First-principles data

gaseous WOBr2, name: dibromooxotungsten | ωB97M-V//ωB97X-D3(BJ) (remark: a ground state's spin is unsure) | contribution of tungsten 5d atomic orbitals to the molecular orbital that loses an electron on vertical ionization: 67 % | contribution of bromine 4p atomic orbitals to the molecular orbital that loses an electron on vertical ionization: 31 % | root-mean-square (RMS) radius of the orbital from which the electron is removed in vertical ionization: 1.8 angstrom
reaction Rh(hfac)(CO)* → Rh(hfac)* + CO* on Rh(111), hfac: hexafluoroacetylacetonate | harmonic transition-state theory on optB88-vdW//rev-vdW-DF2 (remark: the same calculation in rev-vdW-DF2 missed its lab check on barriers) | decadic logarithm of the forward rate coefficient in s⁻¹ at 200 °C: 7.4 | decadic logarithm of the forward rate coefficient in s⁻¹ at 300 °C: 8.3 | decadic logarithm of the forward rate coefficient in s⁻¹ at 400 °C: 8.9 | 300 °C reverse rate constant per site at unit coverages, log10(k/s⁻¹): 10.5
monoclinic YAl₃N₄ in Cm, No. 8, Co interstitial defect (Coᵢ), ordered phase of the alloy | DFT-HSE06 (remark: a lower state may be missing; this method missed its lab check on levels) | zero-phonon energy for electron capture at a centre of charge +2: 2.56 eV | reorganization energy for electron capture by the q = +2 defect: 1.42 eV | peak photon energy emitted if electron capture by the +2 charge state is radiative: 1.14 eV | full width at half maximum of the emission band at 300 K for electron capture at charge +2: 0.73 eV
hydroxylated α-Al2O3(0001), with 15.3 bridging OH per nm², surface O atom (bonded to 2 Al, and to Ga of the adsorbate; accepting an H bond from O; level with the adsorbate-free surface's top heavy atom) beside the adsorbed product of the step O-H* + GaMe3 → O-GaMe2* + CH4, coverage 0.73 per nm² | r2SCAN ΔSCF on r2SCAN+rVV10 geometries (remark: its lab check passed, but had no case like this; the product may have lower forms) | EB(O 1s) (adsorbate-free surface E_vac = 0, calibrated to one experimental line): 533.93 eV | O 1s core-level shift with respect to the substrate line: -0.31 eV | initial-state term of ΔEB(O 1s) relative to the substrate line: -0.32 eV | final-state term of ΔEB(O 1s) relative to the substrate peak: 0.01 eV
amorphous SiO₂ slab bearing 4.1 OH per square nanometer of surface, band of the symmetric C-H stretch of CH3 bonded to O (2 modes per cell) at the reacting site after the step O-H* + Si(nPr)(OMe)3 → O-Si(nPr)(OMe)2* + MeOH, cell covering 1.5 square nanometres | r2SCAN+rVV10 (remark: not checked against measurements; one small patch, and a learned potential made the glass; the product may have lower forms) | absolute IR intensity A per cell (E-field perpendicular to the surface): 24 km/mol
Σ15 (5-12)[11-2] symmetric tilt grain boundary in L12 Al3Sc | DFT-PBEsol (remark: not checked against measurements) | separation energy: 2.34 J m⁻²
hydroxylated m-ZrO₂(-111), bridging OH coverage 4.5 nm⁻², full inhibitor layer of (dimethylamino)trimethylsilane (bound by SiMe3(NMe2) + H* → SiC3H9* + C2H7N), 1.33 nm² slab cell, inhibitor loading 3.0 molecules/nm² | r2SCAN+rVV10 (remark: this method missed its lab check on layers' densities and losses) | mean ΔE_rxn per molecule: -1.03 eV | reaction energy for re-adsorption of the most weakly bound molecule: -0.95 eV
gas-phase reaction InH2(vinyl) → InH3 + C2H2 | CCSD(T)//PBE0-D3(BJ) (remark: not checked against measurements) | heat of reaction at 298 K (ΔH, negative if exothermic): 155.2 kJ mol⁻¹
tetragonal (P42/nmc) ZrO2 with Si on 6.25% of the cation sites and Ce on 6.25% of the cation sites, stress-free, one quasi-random Zr28Si2Ce2O64 cell | DFT (LDA) (remark: the same calculation in r2SCAN+rVV10 missed its lab check; the cell is held, and may deform if free) | εr^S (static, mean): 31.4 | smallest principal component of the clamped static dielectric tensor: 30.2 | ε2^S (static, ε1^S ≤ ε2^S ≤ ε3^S, principal values): 30.4 | maximum principal static dielectric constant, strain-clamped: 33.7
anatase TiO2 with 1 Sr for Ti and 1 O vacancy in 16 formula units, lowest arrangement found, stress-free, space group Pm, the ideal anatase cell's axes a ≤ b | DFT-PBEsol (remark: the same calculation in PBEsol on the r2SCAN+rVV10 structure missed its lab check) | ε∞,aa: 6.26 | ε^∞_bb: 6.01 | clamped-ion dielectric constant in the c direction: 5.74
hydroxylated monoclinic HfO₂(-111) slab carrying 2.3 bridging and 2.3 terminal OH groups per square nanometer, band of the symmetric W-F stretch of F bonded to W (mixed with the bend of OH bonded to two Hf; one mode per cell) at the reacting site after the step O-H* + WF6 → O-WF5* + HF, cell covering 1.3 square nanometres | DFT-PBEsol (remark: not checked against measurements; the product may have lower forms; rough, from few k-points) | infrared intensity per cell, sum of the two in-plane polarizations: 38 km/mol
P at the symmetric tilt GB in hcp Ru with boundary plane (10-11) and tilt axis [1-210], dopant on Ru site, 1.52 dopant atoms/nm² | LAK + Landauer transport (remark: the same calculation in r2SCAN missed its lab check on pure metals' clean boundaries; may not be converged) | excess specific resistance relative to the clean boundary: 0.177 fΩ m² | ASR (area-specific resistance): 0.465 fΩ m² | mean electron reflectance: 43.1 % | Landauer conductance per unit area: 0.9264 ×10¹⁵ S/m²
wurtzite-type GaN doped with beryllium on 2.08% of the cation sites and oxygen on 2.08% of the anion sites, cell and ions relaxed to zero stress, single Ga₄₇BeN₄₇O SQS cell | r2SCAN+rVV10 | effective coordination number of oxygen: 3.5 | mean O bond length: 1.981 angstrom
Sr₄Zr₃O₁₀ (Ruddlesden-Popper), cell and ions fully relaxed at 0 GPa, P21/c, Ruddlesden-Popper prototype axes ordered a ≤ b | DFT (LDA) (remark: this method missed its lab check; the Ruddlesden-Popper cell can't hold tilts that may lower it) | lattice parameter a: 4.065 angstrom | b-axis lattice constant: 4.065 angstrom | c-axis length: 28.714 angstrom | volume per f.u.: 237.26 Å3
the gas-phase dissociative ionization e⁻ + CF3CHO → CF3⁺ + HCO + 2 e⁻, parent molecule: trifluoroacetaldehyde | B2GP-PLYP-D3(BJ)//ωB97X-D3(BJ) (remark: this method's mean absolute error is over its lab check's limit) | thermochemical reaction threshold ΔE(0 K): 12.46 eV
amorphous-phase Ta₃₀Si₄₅N₂₅, melt-quench model | DFT-PBEsol (remark: a learned potential made the glass) | separation of the closest pair of N atoms: 2.45 angstrom | minimum N–Ta interatomic distance: 1.92 angstrom | minimum N–Si interatomic distance: 1.70 angstrom | separation of the closest pair of Ta atoms: 2.66 angstrom | minimum Ta–Si interatomic distance: 2.41 angstrom | separation of the closest pair of Si atoms: 2.25 angstrom